First-principles data

r2SCAN gives K$_{2}$NaAg$_{3}$Sb$_{2}$ (potassium sodium silver antimonide) (space group R$\bar{3}$m, rhombohedral) a hole mass (harmonic mean over directions) of 0.730 m_e.
HSEsol gives Cs3KH4 (space group Cmmm) (remark: doubtful) a hole mass (harmonic mean over directions) of 0.666 m_e.
r2SCAN+SOC gives Li2BaGeSe2S2 (space group Fmm2) a hole mass (harmonic mean over directions) of 0.898 m_e.
r2SCAN predicts that O$_{8}$PbSi$_{2}$Sn (space group P2/m, monoclinic) has a hole mass (harmonic mean over directions) of 1.494 m_e, a shear modulus (Hill average) of 116.4 GPa, a Young's modulus (Hill average) of 300.1 GPa, a Poisson's ratio (Hill average) of 0.289, a longitudinal speed of sound in a polycrystal of 7.568 km/s and a transverse speed of sound in a polycrystal of 4.123 km/s.
r2SCAN+D4 gives RbNaMg2P2 (space group P4mm) a hole mass (harmonic mean over directions) of 0.757 m_e.
r2SCAN gives MgTiO$_{3}$ (magnesium titanium oxide) (space group R32, rhombohedral) (remark: doubtful) a hole mass (harmonic mean over directions) of 1.677 m_e.
WC predicts that AuLa$_{2}$LiO$_{2}$Te$_{2}$ (space group P$\bar{4}$m2, tetragonal) has a hole mass (harmonic mean over directions) of 0.369 m_e.
v2-sregTM gives Ge$_{2}$LaNbO$_{8}$ (space group I$\bar{4}$m2, tetragonal) (remark: doubtful) a hole mass (harmonic mean over directions) of 0.886 m_e.
PBEsol gives RbTl2NbSe4 (space group I-42m) a hole mass (harmonic mean over directions) of 0.495 m_e, a shear modulus (Hill average) of 5.27 GPa, a Young's modulus (Hill average) of 14.54 GPa, an elastic constant C11 of 53.83 GPa and an elastic constant C12 of 9.26 GPa.
PBEsol gives rock-salt BrNa (+1% uniaxial strain along [110]) a hole mass (harmonic mean over directions) of 1.102 m_e, an energy relative to the unstrained cell of 0.099 meV/atom and a uniaxial stress, positive in tension of 0.267 GPa.
r2SCAN gives ZnSnSe$_{3}$ (zinc tin selenide) (space group R$\bar{3}$, rhombohedral) a hole mass (harmonic mean over directions) of 0.414 m_e.
PBEsol predicts that Rb$_{2}$LiIrCl$_{6}$ (rubidium lithium iridium chloride) (space group I4/m, tetragonal) (remark: doubtful) has a hole mass (harmonic mean over directions) of 2.014 m_e.
PBEsol predicts that InAlS2 (space group C2) has a hole mass (harmonic mean over directions) of 1.193 m_e, a shear modulus (Hill average) of 8.03 GPa, a Young's modulus (Hill average) of 18.39 GPa, a Poisson's ratio (Hill average) of 0.145, a longitudinal speed of sound in a polycrystal of 2.399 km/s and a transverse speed of sound in a polycrystal of 1.545 km/s.
SCAN+rVV10 gives Sr$_{2}$Sc$_{2}$O$_{5}$ (strontium scandium oxide) (space group P4/mmm, tetragonal) a hole mass (harmonic mean over directions) of 1.162 m_e.
N12-SX gives AsAu$_{3}$KNa$_{2}$Sb (space group R3m, rhombohedral) a hole mass (harmonic mean over directions) of 0.170 m_e and an energy of mixing from KNa2Au3As2 and KNa2Au3Sb2 in the R-3m structure of 4.561 meV/atom.
WC gives As$_{2}$Ba$_{3}$H$_{3}$Mg$_{3}$Sb (space group R3, rhombohedral) a hole mass (harmonic mean over directions) of 0.432 m_e and an energy of mixing from BaMgAsH and BaMgSbH in the P3m1 structure of 3.447 meV/atom.
r2SCAN+D3(BJ) gives In$_{2}$S$_{5}$Si$_{2}$Te (space group Cm, monoclinic) a hole mass (harmonic mean over directions) of 0.860 m_e, a highest zone-centre vibration of the computed cell of 572.9 cm⁻¹ and an energy of mixing from InSiTe3 and InSiS3 in the P-31m structure of 15.93 meV/atom.
WC gives Br$_{2}$CdCl$_{2}$Na$_{2}$ (space group I4/mmm, tetragonal) a hole mass (harmonic mean over directions) of 1.532 m_e.
r2SCAN gives Zn3V2O8 (space group P-1) a hole mass (harmonic mean over directions) of 2.155 m_e.
HSE06 gives Cd$_{2}$Mg$_{2}$S$_{3}$Te (space group Cm, monoclinic) (remark: doubtful) a hole mass (harmonic mean over directions) of 0.508 m_e.
WC gives Li$_{2}$BaTe$_{2}$ (lithium barium telluride) (space group P$\bar{3}$m1, trigonal) a hole mass (harmonic mean over directions) of 0.320 m_e.
LDA gives Al$_{5}$AsBi$_{2}$P$_{2}$ (space group C2, monoclinic) a hole mass (harmonic mean over directions) of 0.249 m_e.
r2SCAN gives SrMg$_{2}$As$_{2}$ (strontium magnesium arsenide) (space group I4/mmm, tetragonal) a hole mass (harmonic mean over directions) of 0.435 m_e.
PBEsol predicts that CdMg$_{3}$SSe$_{2}$Te (space group Cm, monoclinic) (remark: doubtful) has a hole mass (harmonic mean over directions) of 0.416 m_e.
r2SCAN+D3(BJ) predicts that InSb3STeSe4 (space group Cm) (remark: doubtful) has a hole mass (harmonic mean over directions) of 0.337 m_e.
r2SCAN+D4 gives O$_{4}$SiZn$_{2}$ (space group Cmc2$_{1}$, orthorhombic) a hole mass (harmonic mean over directions) of 1.117 m_e.
PBEsol predicts that CsBe$_{4}$As$_{3}$ (cesium beryllium arsenide) (space group P4/mmm, tetragonal) has a hole mass (harmonic mean over directions) of 0.245 m_e, a shear modulus (Hill average) of 36.28 GPa, a Young's modulus (Hill average) of 87.46 GPa, an elastic constant C11 of 132.8 GPa and an elastic constant C12 of 7.33 GPa.
PBEsol predicts that CsLiNiF$_{6}$ (cesium lithium nickel fluoride) (space group P312, trigonal) (remark: doubtful) has a hole mass (harmonic mean over directions) of 7.241 m_e.
LMBJ gives Ga5PSb4 (space group I-4) a hole mass (harmonic mean over directions) of 0.150 m_e.
optB86b-vdW predicts that Be2Mg2SeTe3 (space group R3m) has a hole mass (harmonic mean over directions) of 0.448 m_e.
PBEsol predicts that AlAs$_{3}$B$_{3}$Sb (space group Cm, monoclinic) (remark: doubtful: the gap is so narrow that the bands may be inverted) has a hole mass (harmonic mean over directions) of 0.220 m_e.
SCAN+rVV10 gives Ir4As4Se3S (space group R3) a hole mass (harmonic mean over directions) of 0.444 m_e.